First-principles data

According to PBEsol+DMFT, W<sub>2</sub>Co<sub>5</sub>Ir<sub>5</sub> (space group Pmmm, orthorhombic) (periodic 1/1 multilayer) has a maximum PM-phase persistent d-shell moment of 0.357 Bohr magnetons, a max. instantaneous d moment of 1.508 Bohr magnetons and a quasiparticle mass enhancement 1/Z of 1.423.
According to RPA@r2SCAN, PtAuAl (space group Cmmm, orthorhombic) (periodic 1/1 multilayer) has an E<sub>f</sub> of -0.58 eV per atom.
According to hybrid DFT (HSE06), Ge<sub>2</sub>AsP (space group Amm2, orthorhombic) (periodic 1/1 multilayer) (remark: doubtful: it includes the strain energy of another functional's geometry) has an E<sub>f</sub> of 0.11 eV per atom.
According to hybrid DFT (HSE06), NaLiPbGeBr<sub>3</sub>Cl<sub>3</sub> (space group R3, rhombohedral) (periodic 2/2 multilayer) has a ρ<sub>calc</sub> of 3.519 g/cm3, an average nearest-neighbor distance ⟨d<sub>NN</sub>⟩ of 2.540 Å, a unit-cell edge length a of 7.250 Å, a unit cell dimension c of 40.78 Å, an average distance between Cl and its 4 nearest neighbours of 2.894 Å and an average distance between Br and its 4 nearest neighbours of 2.977 Å.
According to hybrid DFT (HSE06), NaCuMnTeSe (space group P3m1, trigonal) (periodic 3/3 multilayer) has a ρ<sub>calc</sub> of 4.847 g/cm3, an average nearest-neighbor distance ⟨d<sub>NN</sub>⟩ of 2.713 Å, a unit-cell edge length a of 4.291 Å, a unit cell dimension c of 22.44 Å, an average distance between Te and its 4 nearest neighbours of 2.691 Å and an average distance between Se and its 4 nearest neighbours of 2.607 Å.
At the rev-vdW-DF2 level, a freestanding sheet of PbZnSe<sub>2</sub> (two monolayers in the same orientation, selenium above selenium) (remark: doubtful) shows a WF of 2.93 eV.
According to LAK, Ti<sub>6</sub>TaNb (space group Pmm2, orthorhombic) (periodic 1/1 multilayer) (remark: doubtful: it includes the strain energy of another functional's geometry) has an E<sub>f</sub> of 0.08 eV per atom.
At the PET-OMat-S (machine-learned potential) level, WMoRuRh (space group P4mm, tetragonal) (periodic 3/3 multilayer) shows a cell volume per atom of 14.9 A^3/atom.